With r²SCAN, we obtain for Sc₂CaSrP₂O₂ (space group Pm) a heat of formation of -2.33 eV atom⁻¹.